We ran r²SCAN on HSE06 geometries on a Tc_Si center in Si (charge +1, spin 1, about Td symmetry, nucleus: Si with 3 Si at 2.36 Å and 1 Tc at 2.42 Å, 2.42 Å from the atom with the most spin, mean of 4 alike) (remark: not fully relaxed) and found that its spin-up minus spin-down electron count in the atom's Voronoi cell is -0.015 electrons.